DFT results

GeW2O6 (I4/mmm); r²SCAN; volumetric mass density: 5.53 g/cm3; energy above the convex hull of competing phases: 311 meV per atom; cohesive energy: 5.86 eV atom⁻¹; total DOS at the Fermi energy: 0.17 per eV per atom
SnPdFeGeS₄ (No. 7); r²SCAN+rVV10; volumetric mass density: 5.65 g/cm3; energy above the convex hull of competing phases: 73 meV per atom; cohesive energy: 4.11 eV atom⁻¹
Zn₃HgSe₄ (No. 121); r²SCAN+rVV10; volumetric mass density: 6.19 g/cm3; energy above the convex hull of competing phases: 13 meV per atom; cohesive energy: 2.75 eV atom⁻¹
CrMo₃C₃ (No. 59); r²SCAN; volumetric mass density: 8.35 g/cm3; energy above the convex hull of competing phases: 130 meV per atom; cohesive energy: 6.18 eV atom⁻¹; total DOS at the Fermi energy: 0.41 per eV per atom
Mn₄Si₃ (No. 63); r²SCAN; volumetric mass density: 6.27 g/cm3; energy above the convex hull of competing phases: 117 meV per atom; cohesive energy: 4.09 eV atom⁻¹; total DOS at the Fermi energy: 0.25 per eV per atom
Rb3LiGe2Si2 (Pnma); r²SCAN; volumetric mass density: 3.04 g/cm3; energy above the convex hull of competing phases: 9 meV per atom; cohesive energy: 2.85 eV atom⁻¹
Sn₂CoO₂F₃ (No. 14); r²SCAN+U+rVV10; volumetric mass density: 5.65 g/cm3; energy above the convex hull of competing phases: 47 meV per atom
HfSi3 (Pmma); r²SCAN; volumetric mass density: 5.99 g/cm3; energy above the convex hull of competing phases: 38 meV per atom; cohesive energy: 5.48 eV atom⁻¹; total DOS at the Fermi energy: 0.13 per eV per atom
Ta10Si3Bi6 (C2), no spin; r²SCAN+rVV10; volumetric mass density: 12.03 g/cm3; cohesive energy: 6.19 eV atom⁻¹; total DOS at the Fermi energy: 0.457 per eV per atom
Co₂KTe₂ (No. 63); r²SCAN; volumetric mass density: 5.42 g/cm3; energy above the convex hull of competing phases: 86 meV per atom; cohesive energy: 3.33 eV atom⁻¹
AlFeRu₂ (No. 123); r²SCAN; volumetric mass density: 9.01 g/cm3; energy above the convex hull of competing phases: 37 meV per atom; cohesive energy: 5.56 eV atom⁻¹; total DOS at the Fermi energy: 0.75 per eV per atom
AlMg₃LaN₄ (No. 88), spin polarisation off; r²SCAN; volumetric mass density: 4.23 g/cm3; cohesive energy: 4.73 eV atom⁻¹
Tc₃HfCu₃CaO₁₂ (No. 1); r²SCAN+U; volumetric mass density: 6.45 g/cm3; energy above the convex hull of competing phases: 120 meV per atom
Al₄SiC₄ (No. 62); r²SCAN; volumetric mass density: 3.04 g/cm3; cohesive energy: 5.70 eV atom⁻¹ [measured: Al4SiC4 (hexagonal, P63mc): density = 3.03 g/cm³]
Mn2NiCu5 (P4/mmm); r²SCAN; volumetric mass density: 8.35 g/cm3; energy above the convex hull of competing phases: 54 meV per atom; cohesive energy: 3.86 eV atom⁻¹; total DOS at the Fermi energy: 0.40 per eV per atom
SnZnCu (No. 216); r²SCAN; volumetric mass density: 7.61 g/cm3; energy above the convex hull of competing phases: 69 meV per atom; cohesive energy: 2.88 eV atom⁻¹; total DOS at the Fermi energy: 0.30 per eV per atom